Calculated properties

[r2SCAN] BiAl2Sc2Sb (#107): density = 5.862 g/cm³, ⟨dNN⟩ = 2.926 Å, a-axis lattice constant = 4.313 Å, unit cell dimension c = 14.45 Å, mean bond length between the Al site and its 12 nearest neighbours = 3.015 Å
[PET-OMAD-S (machine-learned potential)] PbPdLa (#186): c44 = 29.39 GPa, ν_VRH = 0.376, polycrystalline longitudinal sound velocity = 3.042 km s⁻¹, shear sound speed (polycrystalline) = 1.357 km s⁻¹, elastic-constant Debye temperature TD = 155.8 K